DFT results

[optB88-vdW//rev-vdW-DF2] adsorbed SiHCl3 on silicon-terminated MoSi2(10-11) (hexagonal polymorph) (remark: the same calculation in rev-vdW-DF2 missed its lab check on binding energies): Gibbs free energy change on adsorption (harmonic) at 200 °C and 10 Pa = 0.67 eV, Gibbs free energy change on adsorption (harmonic) at 300 °C and 10 Pa = 0.90 eV, Gibbs free energy change on adsorption (harmonic) at 400 °C and 10 Pa = 1.13 eV
[transition-state theory on optB88-vdW//r2SCAN+rVV10] hydroxylated m-ZrO2(-111) with 4.5 bridging OH/nm², reaction O-H* + MoO2Cl2 → O-MoO2Cl* + HCl at a full inhibitor layer of bis(dimethylamino)dimethylsilane (bound by SiMe2(NMe2)2 + H* → SiC4H12N* + C2H7N; 2.3 per nm²), less one molecule per cell,, 1.33 nm² supercell, gas pressure 10 Pa (remark: not checked against measurements; from a constrained structure, not a true saddle; the true top may be higher; with estimated vibrations): log10(r_net / s⁻¹) per site at 250 °C, competing reactions neglected = 4.2, log10(r_net / s⁻¹) per site at 400 °C, competing reactions neglected = 4.2, log10(r_net / s⁻¹) per site at 550 °C, competing reactions neglected = 4.1
[HSE06 on r2SCAN geometries] a-In-Ga-O (cation ratio In:Ga = 3:1), O atom (bonded to 3 In and 1 Ga; 3.48 Å from the defect) at an O vacancy holding two H (charge +2; as one H on metal and a hydroxyl; the missing O was bonded to 1 In and 2 Ga; nearest metals Ga at 1.7 Å, Ga at 2.2 Å, In at 2.4 Å, In at 3.2 Å and Ga at 3.4 Å) (remark: such values missed their lab check; a learned potential made the glass; includes a lasting rearrangement of the glass): ¹⁷O quadrupolar coupling constant C_Q = 1.97 MHz
[r2SCAN + harmonic transition-state theory] C3≡Si• dangling bond near the Al2O3/4H-SiC(0001) interface, 0.8 Å into the 4H-SiC from interface 1, the Si face, (0001), of 4H-SiC against Al2O3, total charge +1, reaction: Si-H + H on an anion → bare Si + H2 (remark: one path at one site in one model; only H's modes are counted, with one too many at the saddle; no tunnelling; the same calculation in HSE06 missed its lab check): forward H/D kinetic isotope effect at 125 °C = 2.6, forward H/D kinetic isotope effect at 400 °C = 1.6